DFT results

When NaSi2P3 (space group Cmc21) is calculated with r2SCAN+rVV10, the lowest optical phonon frequency at Γ is 81 cm-1 and the maximum zone-center phonon frequency with LO-TO splitting is 548 cm-1.